C2I (No. 51)
functional: r2SCAN+rVV10
density: 4.33 g/cc
cohesion energy: 5.58 eV/atom
total density of states (TDOS) at E_F: 0.18 per eV per atom

NaI·H2O (No. 51)
functional: r2SCAN+rVV10
density: 3.05 g/cc
ΔE vs. competing phases: 2 meV per atom
cohesion energy: 3.25 eV/atom

Rb4BeP2 (No. 166)
functional: r2SCAN+rVV10
density: 2.77 g/cc
ΔE vs. competing phases: -62 meV per atom
cohesion energy: 2.53 eV/atom

Mg2MnO3 (No. 164)
functional: r2SCAN+U
density: 4.25 g/cc
ΔE vs. competing phases: 15 meV per atom

KNiO (No. 139)
functional: r2SCAN
density: 3.28 g/cc
ΔE vs. competing phases: 105 meV per atom
cohesion energy: 3.79 eV/atom

K3RhO4 (No. 121)
functional: r2SCAN
density: 3.05 g/cc
ΔE vs. competing phases: 105 meV per atom
cohesion energy: 3.61 eV/atom

NaMo2O2(PO4)(P2O7) (No. 2)
functional: r2SCAN+U
density: 3.37 g/cc
ΔE vs. competing phases: 6 meV per atom

OsOF3 (No. 9)
functional: r2SCAN+rVV10
density: 7.19 g/cc
ΔE vs. competing phases: 21 meV per atom
cohesion energy: 4.57 eV/atom

KBa4BiP2 (No. 15), treated as non-magnetic
functional: r2SCAN+rVV10
density: 4.62 g/cc
cohesion energy: 3.55 eV/atom

Li2CO3 (dilithium carbonate) (No. 5)
functional: r2SCAN+rVV10
density: 2.10 g/cc
cohesion energy: 5.27 eV/atom
experiment: Li2CO3 (C2/c): density = 2.111 g/cm³ (298 K)

Tc2N (No. 194)
functional: r2SCAN
density: 10.44 g/cc
ΔE vs. competing phases: -27 meV per atom
cohesion energy: 5.98 eV/atom
total density of states (TDOS) at E_F: 0.46 per eV per atom

Sn (elemental tin) (No. 148)
functional: r2SCAN
density: 6.26 g/cc
ΔE vs. competing phases: 99 meV per atom
cohesion energy: 3.16 eV/atom
total density of states (TDOS) at E_F: 0.15 per eV per atom
experiment: Sn (I41/amd): cohesive energy = 3.12 eV per atom (heats of formation); Sn (β (white, body-centred tetragonal), I41/amd): density = 7.29 g/cm³